Simulation summary

Crystal, Symmetry, Method, Calculated electronic band gap [eV]
Mg2AuInSe4, Cm, r²SCAN, 0.24